First-principles data

According to r²SCAN, GaGeSbSe4 (I-4m2) has a mean density of states in a window of roughly ±0.2 eV centred on E$_F$ of 0.247 states/eV per atom.
At the GGA-PBEsol level, CdS$_2$Sn (P4mm, No. 99) (at 1.5 GPa) (remark: doubtful) shows a mean density of states in a window of roughly ±0.2 eV centred on E$_F$ of 0.218 states/eV per atom.
According to LDA, a nanosheet of Ni$_3$Te$_8$V (+0.75% biaxial strain in its plane) has a mean density of states in a window of roughly ±0.2 eV centred on E$_F$ of 0.725 states/eV per atom, a spin polarisation of the electronic states near the Fermi level of 18.62 % and a maximum atom-resolved spin moment of 1.047 μ_B.
According to LDA, FeNiPd (Imm2, No. 44) (-1% uniaxial strain along [010]) has a mean density of states in a window of roughly ±0.2 eV centred on E$_F$ of 0.733 states/eV per atom, a mean Fermi velocity ⟨v$_F$⟩ of 3.683 10⁵ m/s, a spin polarisation of the electronic states near the Fermi level of -55.83 % and a maximum atom-resolved spin moment of 2.863 μ_B.
According to PBE+D4, AgCdMg$_2$ (Fm$\bar{3}$m, No. 225) (-1% uniaxial strain along [111]) has a mean density of states in a window of roughly ±0.2 eV centred on E$_F$ of 0.273 states/eV per atom and a mean Fermi velocity ⟨v$_F$⟩ of 12.60 10⁵ m/s.
According to r²SCAN, F$_5$InTa (Immm, No. 71) (remark: doubtful) has a mean density of states in a window of roughly ±0.2 eV centred on E$_F$ of 0.463 states/eV per atom.
At the GGA-PBE level, MoSi$_2$Ti (Pmc2$_1$, No. 26) (+2.25% biaxial strain in the (100) plane, other dimensions held) shows a mean density of states in a window of roughly ±0.2 eV centred on E$_F$ of 0.832 states/eV per atom, a strain energy per atom of 16.77 meV atom⁻¹ and a direction-averaged in-plane stress σ$_{ip}$ (positive for tension) of 8.149 GPa.
At the optB86b-vdW level, SSe$_3$VW (P3m1, No. 156) (+3% biaxial strain in the (0001) plane) shows a mean density of states in a window of roughly ±0.2 eV centred on E$_F$ of 0.244 states/eV per atom, a spin polarisation of the electronic states near the Fermi level of -44.53 % and a maximum atom-resolved spin moment of 0.870 μ_B.
According to GGA-PBE, a nanosheet of S$_3$SeTaW (+2% uniaxial strain in its plane, at right angles to a shortest lattice vector) has a mean density of states in a window of roughly ±0.2 eV centred on E$_F$ of 0.471 states/eV per atom, a strain energy per atom of 4.180 meV atom⁻¹ and a uniaxial membrane stress (negative in compression) of 2.165 N/m.
According to r²SCAN, CoCuPSb (P3m1, No. 156) (+2% biaxial strain in the (11-20) plane) has a mean density of states in a window of roughly ±0.2 eV centred on E$_F$ of 0.491 states/eV per atom, a mean Fermi velocity ⟨v$_F$⟩ of 5.346 10⁵ m/s, a strain energy per atom of 5.888 meV atom⁻¹ and a direction-averaged in-plane stress σ$_{ip}$ (positive for tension) of 2.949 GPa.
At the rev-vdW-DF2 level, GeSSeZn (Amm2, No. 38) shows a mean density of states in a window of roughly ±0.2 eV centred on E$_F$ of 0.300 states/eV per atom and a mean Fermi velocity ⟨v$_F$⟩ of 4.706 10⁵ m/s.
According to r²SCAN, HfNi2Si2 (I4/mmm) (-2% uniaxial strain along [001]) has a mean density of states in a window of roughly ±0.2 eV centred on E$_F$ of 0.452 states/eV per atom.